Crystal; Space group; Theory; Imaginary part of the interband dielectric function at 3 eV; Imaginary part of the interband dielectric function at 5 eV
monoclinic Ca3GaZn3; C2/m; r²SCAN; 6.5; 3.9